DFT results

When CaCdAsH [P63mc] (+1% uniaxial strain along [11-20]) is calculated with B1WC, the atomic volume is 20 A^3/atom.
We ran DFT-PBEsol on Sr₂PtZnN [P4/mmm] and found that its lowest optical phonon frequency at Γ (imaginary shown as negative) is 44.93 1/cm, its phonon-limited basal-plane resistivity at room temperature is 28.44 μΩ·cm, its phonon contribution to the c-axis resistivity at room temperature is 8.207 μΩ·cm, its e-ph coupling constant is 0.398 and its electron mean free path at room temperature is 7.761 nm.
When RaIn₂Br₆ [R3] is calculated with PET-MAD-S 1.6+D3(BJ) (machine-learned potential), the atomic volume is 38 A^3/atom.
When Cs4AuCl3 [Pm-3m] is calculated with DFT-HSE06, the crystal density is 3.823 g/cm³, the mean nearest-neighbour distance is 3.566 Å, the unit-cell edge length a is 7.131 Å and the Cs–neighbour distance averaged over the 6 closest atoms is 3.566 Å.
We ran PET-MAD-S 1.6 (machine-learned potential) on ordered AlAs₀.₅Sb₀.₅ [Pmm2] and found that its formation energy per atom is -0.4 eV atom⁻¹.
We ran LAK on Ag₂HfAs₂ [P3̄m1] (remark: doubtful: it includes the strain energy of another functional's geometry) and found that its formation energy per atom is -0.3 eV atom⁻¹.
When AuIrS2 [R-3m] (+2% uniaxial strain along [0001], other dimensions held) is calculated with DFT-HSE06, the theoretical minimum direct band gap is 2.491 eV, the strain energy Es is 7.546 meV per atom and the uniaxial stress σ (positive in tension) is 6.210 GPa.
When Au₃SeF₂ [Immm] is calculated with SevenNet-0 (machine-learned potential) (remark: without LO-TO splitting), the top zone-centre optical mode is 179 1/cm.
When CaLa2Te3 [P-3m1] (+3.6% shear strain between [0001] and [1-100]) is calculated with PET-OMat-S (machine-learned potential), the strain energy Es is 5.339 meV per atom and the τ is 1.420 GPa.
We ran DFT (LDA) on BaCu2O4 [I41/a] (remark: doubtful: it includes the strain energy of another functional's geometry) and found that its formation energy per atom is -1.5 eV atom⁻¹.
When MgYPdAu [F4̄3m] is calculated with SevenNet-l3i5 (machine-learned potential) (remark: without LO-TO splitting), the top zone-centre optical mode is 200 1/cm.
We ran optB88-vdW on SnZn₃Se₄ [R3m] (remark: doubtful: it includes the strain energy of another functional's geometry) and found that its formation energy per atom is -0.6 eV atom⁻¹.
When In₄AlPSb₄ [R3m] is calculated with PET-OMat-S (machine-learned potential), the C44 is 17.96 GPa, the polycrystalline Poisson's ratio ν (Hill average) is 0.288, the empirical Vickers hardness estimate is 3.110 GPa, the longitudinal sound velocity vl (polycrystalline) is 3.711 km/s, the speed of sound (shear waves, polycrystal) is 2.024 km/s and the Debye temperature from elastic constants is 209.2 K.
We ran DFT-PBEsol on AgCuZnGeTe₄ [I4̄] and found that its lowest optical phonon frequency at Γ (imaginary shown as negative) is 40.37 1/cm.
When YAgS2 [P2/m] is calculated with DFT-HSE06, the theoretical band gap is 3.0 eV.
When Cd₄MgBeSe₅Te [Cm] is calculated with DFT-r2SCAN (remark: without LO-TO splitting), the top zone-centre optical mode is 466 1/cm.
We ran DFT-HSE06 on IrWO5 [Amm2] and found that its atomic volume is 13 A^3/atom.
We ran DFT-HSE06 on YFe2GeSi [I4mm] (remark: doubtful) and found that its formation energy per atom is -0.3 eV atom⁻¹.
When NiAs-type BaO [P63/mmc] (-1% biaxial strain in the (10-10) plane) is calculated with WC, the theoretical minimum direct band gap is 2.411 eV. Experimentally, unstrained BaO (NaCl type, Fm-3m) has a smallest direct gap of 3.98 eV (single crystal, 2 K, direct gap at X point).
We ran DFT-HSE06 on Sr₃InPO₃ [P6₃/mmc] and found that its theoretical band gap is 0.8 eV.
When Ru5Ni [P-6m2] (on the lattice of Ru5Pt) is calculated with r2SCAN+rVV10, the near-Fermi-level density of states (DOS, window half-width ≈ 0.2 eV) is 1.013 states/eV per atom.
When LuInNb₂O₈ [Cm] is calculated with WC (remark: doubtful), the harmonic average of the effective mass of holes over crystal directions is 3.687 mₑ.
We ran optB88-vdW on TiCuAl [Imma] and found that its net magnetization is 0.3 μ_B/atom.
When Rb₂Na₂MgZn₃As₄ [Fmm2] (at a pressure of 3 GPa) is calculated with DFT-HSE06, the lowest optical phonon frequency at Γ (imaginary shown as negative) is 78.91 1/cm.